According to vdW-DF, C1 Nb2 Ti1 in No. 194 (remark: doubtful: it includes the strain energy of another functional's geometry) has an energy of formation of -0.32 eV per atom. At the HSE06 level, Au1 Nb1 Zr2 in No. 123 (remark: doubtful: it includes the strain energy of another functional's geometry) shows an energy of formation of -0.26 eV per atom. At the PBEsol level, Ag1 Cu7 in No. 139 shows an energy of formation of 0.05 eV per atom. According to vdW-DF-cx, Cu1 In1 Sn1 in No. 131 (remark: doubtful: it includes the strain energy of another functional's geometry) has an energy of formation of 0.04 eV per atom. According to HSE06, Ge1 Sc2 Si1 V2 in No. 99 has an energy of formation of -0.75 eV per atom. According to WC, Al1 Ca1 Pt1 in No. 62 (remark: doubtful: it includes the strain energy of another functional's geometry) has an energy of formation of -0.99 eV per atom. According to OFR2, CuNiAl3 in Cmcm has an energy of formation of -0.29 eV per atom. At the HSE06 level, D019 MoIr3 (remark: doubtful: it includes the strain energy of another functional's geometry) shows an energy of formation of -0.38 eV per atom. At the SOGGA level, Ca1 N1 O2 Ta1 in No. 140 (remark: doubtful: it includes the strain energy of another functional's geometry) shows an energy of formation of -2.42 eV per atom. At the OFR2 level, As4 Ba1 Ga2 Mg1 Sr1 in No. 8 (remark: doubtful: it includes the strain energy of another functional's geometry) shows an energy of formation of -0.78 eV per atom. At the PBEsol level, TaRh2 in Cmmm shows an energy of formation of -0.61 eV per atom. At the SOGGA level, La2Pd2ZnSn in Pmc21 (remark: doubtful: it includes the strain energy of another functional's geometry) shows an energy of formation of -0.77 eV per atom. At the PBEsol level, Au2 Ca4 Sr1 in No. 11 shows an energy of formation of -0.48 eV per atom. According to r2SCAN+SOC, Pt1 Te1 in No. 131 (remark: doubtful: it includes the strain energy of another functional's geometry) has an energy of formation of -0.26 eV per atom. According to optB88-vdW, As2 Ba1 Ir2 in No. 139 (remark: doubtful: it includes the strain energy of another functional's geometry) has an energy of formation of -0.58 eV per atom. At the PBEsol level, Ag3 Rh1 Zn4 in No. 123 shows an energy of formation of -0.16 eV per atom. According to HSE06, Lu1 N2 O1 Ta1 in No. 69 has an energy of formation of -1.93 eV per atom. At the r²SCAN level, Co2 Cu1 F8 Sr1 in No. 65 shows an energy of formation of -2.56 eV per atom. According to HSE06, Cu8 Ru1 in No. 139 has an energy of formation of 0.16 eV per atom. According to TM, Ce2Si7 in Cmmm (remark: doubtful: it includes the strain energy of another functional's geometry) has an energy of formation of -0.52 eV per atom. At the PET-MAD-S 1.6 (machine-learned potential) level, Fr1 Li1 Mg1 Te2 in No. 119 shows an energy of formation of -1.24 eV per atom. At the PBEsol level, Co1 Mg2 Mn1 N2 Ni4 in No. 139 (remark: not the ground state) shows an energy of formation of -0.26 eV per atom. At the r²SCAN level, Al8 Fe1 Ru3 Ti4 in No. 215 shows an energy of formation of -0.55 eV per atom. According to r2SCAN+SOC, Sc4PtAu2Zn in R-3m (remark: doubtful: it includes the strain energy of another functional's geometry) has an energy of formation of -0.90 eV per atom. At the r²SCAN level, Hg2 Se1 Te1 in No. 31 shows an energy of formation of -0.21 eV per atom. At the HSE06 level, YNi2Al2 in I4/mmm (remark: doubtful: it includes the strain energy of another functional's geometry) shows an energy of formation of -0.61 eV per atom. According to r²SCAN, Ag6 Sb1 Sn1 in No. 187 has an energy of formation of 0.04 eV per atom. At the r²SCAN level, P2 Sr1 in No. 14 shows an energy of formation of -0.96 eV per atom. At the PBEsol level, Fe6 Ge2 Si1 in No. 189 shows an energy of formation of -0.23 eV per atom. At the MS-B86bl level, PdPtNi6B4 in Amm2 (remark: doubtful: it includes the strain energy of another functional's geometry) shows an energy of formation of -0.21 eV per atom. According to r2SCAN+SOC, HfTi4W in Cmmm has an energy of formation of 0.06 eV per atom. According to HSE06, Mg1 Rh4 Sr1 in No. 216 has an energy of formation of -0.26 eV per atom.